Calculated properties

Formula & Theory & Remark & ΔE$_{elec}$ of reaction [eV] & ΔG$_{rxn}$ (200 °C, each gas at 1 bar) [eV] & ΔG$_{rxn}$ (300 °C, each gas at 1 bar) [eV] & ΔG$_{rxn}$ (400 °C, each gas at 1 bar) [eV] \\
\hline
the reaction NiCp(NO)(g) + 2 SiH3N(CH3)2(g) → NiSi2(s) + 2 CH3NCH2(g) + 3/2 C2H2(g) + HCN(g) + CO(g) + 9/2 H2(g) & optB88-vdW//rev-vdW-DF2 & this method missed its lab check, putting depositions too far uphill & 5.07 & -0.31 & -1.26 & -2.23 \\